Calculated properties

Compound	System	Functional	Remark	Initial-state In 1s binding-energy shift (relative to its element's mean in the defect-free film) [eV]	Initial-state In 1s binding-energy shift (relative to the same atom without the defect) [eV]
amorphous InGaZnO₄ quenched at 270 K/ps	In atom (bonded to 5 O; to 6 O without the defect; 2.39 Å from the defect) at an O vacancy (charge 0; the missing O was bonded to 2 In and 2 Zn; nearest metals Zn at 1.5 Å, Zn at 1.9 Å, In at 1.9 Å, In at 2.4 Å and Ga at 3.5 Å)	DFT (r2SCAN)	not checked against measurements; a learned potential made the glass; with the core hole its sign may differ	0.14	0.38